In13P11S3 [P3, No. 143], light: lamp, lifetime: 1, gap: HSE06, bands: semilocal | AMSET (on r2SCAN's bands) | electron drift mobility in the PV cell: 859.7 cm²/Vs | hole drift mobility in the PV cell: 61.4 cm²/Vs
V6SnSb [Pm-3] | DFT-r2SCAN | bulk elastic modulus: 181 GPa
SiTe2 [I-42d, No. 122] | DFT-r2SCAN | shear elastic modulus: 11 GPa | elastic modulus: 28 GPa
CrNbWO6 (chromium niobium tungsten oxide) [P4_2nm, No. 102] | r2SCAN+U | volume per atom: 11 Å3/atom
Cs2BaTiSe5 (cesium barium titanium selenide) [Pnma, No. 62], (010)-oriented surface | r2SCAN+rVV10 | γ_surf: 0.2 J/m^2
Cs2HgO2 [I4/mmm] | DFT-HSE06 | calculated direct gap Eg^dir: 3.64 eV | bandgap calculated with spin–orbit coupling (SOC): 3.49 eV
Ca3N2 (calcium nitride) [Pnma, No. 62] | DD-RSH-CAM | calculated DD-RSH-CAM Eg(min. direct) − Eg(fundamental): 0.00 eV
CsPbBi intermetallic [P2_12_12_1, No. 19] | DFT-r2SCAN | volume per atom: 48 Å3/atom
PbCu2O3 (lead copper oxide) [Cmme, No. 67] | DFT-r2SCAN | max. atomic moment: 0.57 Bohr magnetons | μ_0M_s: 0.00 T | energy change from FM to the most stable non-FM ordering: -65 meV per magnetic atom
MnTcO3 (manganese technetium oxide) [R3c, No. 161] | DFT-HSE06 | magnetization M: 0.0 μB per atom
Hg2MnF6 (mercury manganese fluoride) [P-1, No. 2] | r2SCAN+U+rVV10 | volume per atom: 15 Å3/atom
BaSnSb2S6 [Cc, No. 9] | DFT-r2SCAN | ρ_calc: 3.85 g/cm³ | decomposition energy ΔEd (compound minus competing phases): 147 meV atom⁻¹ | cohesive energy Ec: 3.51 eV per atom
V4Mn3Ga [Im-3m] | DFT-r2SCAN | max. atomic moment: 3.01 Bohr magnetons | μ_0M_s: 0.04 T | unsigned degree of spin polarisation at EF: 23 %
Ir6Ge (iridium germanide) [Pmc2_1, No. 26] | DFT-r2SCAN | magnetization M: 0.0 μB per atom
Ba3YInSb4 (barium yttrium indium antimonide) [P-43n, No. 218] | DFT-r2SCAN | ρ_calc: 5.33 g/cm³ | decomposition energy ΔEd (compound minus competing phases): 99 meV atom⁻¹ | cohesive energy Ec: 3.62 eV per atom
CaIr5Si3 [P63/m] | PET-MAD, harmonic, on a structure that the potential relaxed and DFT didn't | MLIP-predicted lowest ω_opt(Γ) (< 0 if imaginary): 49 cm-1 | highest Γ-point phonon frequency without LO-TO splitting (machine-learning potential): 437 cm-1 | lowest phonon frequency at cell-doubling wavevectors from a machine-learning potential (negative if imaginary): 28 cm-1 | imaginary soft-mode frequency from an ML potential (most negative value, 0 if none): 0 cm-1 | upper limit of the phonon spectrum predicted by an ML potential: 437 cm-1 | average vibrational frequency calculated with a machine-learned force field: 207 cm-1
La2Cu2O5 (lanthanum copper oxide) [Pbam, No. 55] | r2SCAN+U | max. atomic moment: 0.59 Bohr magnetons | μ_0M_s: 0.00 T | energy change from FM to the most stable non-FM ordering: -161 meV per magnetic atom
LaBeSi2 (lanthanum beryllium silicide) [P-3m1, No. 164] | DFT-r2SCAN | magnetization M: 0.0 μB per atom
LaCr3As3 (lanthanum chromium arsenide) [P1, No. 1] | r2SCAN+rVV10 | volume per atom: 19 Å3/atom
V3Te2Se [R-3m, No. 166] | r2SCAN+rVV10 | calculated band gap: 0.9 eV
TaVSbTe6 [P2_1/m, No. 11] | r2SCAN+rVV10 | max. atomic moment: 2.14 Bohr magnetons | μ_0M_s: 0.00 T | unsigned degree of spin polarisation at EF: 0.00 % | energy change from FM to the most stable non-FM ordering: -42 meV per magnetic atom
Cs2HgS2 [C2/m], start: r²SCAN | GW (G₀W₀@r2SCAN) | calculated band gap: 4.0 eV
FeVO(PO4) [C2/c, No. 15] | r2SCAN+U | magnetization M: 0.2 μB per atom
LuRu intermetallic [Pm-3m, No. 221], (221)-oriented surface | DFT-r2SCAN | workfunction: 3.8 eV
Pd2CoSi (palladium cobalt silicide) [Pnma, No. 62], (100)-oriented surface | DFT-r2SCAN | workfunction: 4.8 eV
Mo5P3 (molybdenum phosphide) [P6_3/mcm, No. 193] | r2SCAN+rVV10 | ρ_calc: 8.62 g/cm³ | decomposition energy ΔEd (compound minus competing phases): 184 meV atom⁻¹ | cohesive energy Ec: 5.45 eV per atom | density of states at the Fermi energy: 0.58 per eV per atom
Sc2WN4 [Fd-3m] | DFT-r2SCAN | volume per atom: 12 Å3/atom
Re3OsN (rhenium osmium nitride) [P-6m2, No. 187] | DFT-r2SCAN | magnetization M: 0.0 μB per atom
Tm8Te (thulium telluride) [P-62m, No. 189] | DFT-r2SCAN | volume per atom: 29 Å3/atom
InRhTiO5 [R3m] | DFT-r2SCAN (remark: the magnetic order is undecided) | magnetization M: 0.0 μB per atom
LiRuGe (lithium ruthenium germanide) [Cmcm, No. 63] | DFT-r2SCAN | magnetization M: 0.0 μB per atom
KMo3Si2O9 [Ama2, No. 40] | DFT-HSE06 | calculated band gap: 2.3 eV